Compound  Space group  Case  Functional  Result
WZ indium phosphide  -  +1.6% uniaxial strain along [1-100], other dimensions held  Vashishta (force field)  strain energy Es 2.130 meV/atom; axial stress under uniaxial loading (tensile positive) 1.633 GPa
ordered In0.125Ga0.75Al0.125N  Pm  +0.5% biaxial strain in the (010) plane  GFN1-xTB (tight binding)  strain energy Es 0.387 meV/atom; mean in-plane normal stress in the tension-positive convention 0.929 GPa